1. chalcopyrite LiInTe2 (I-42d): DFT-PBEsol volume 32.4 Å³ per atom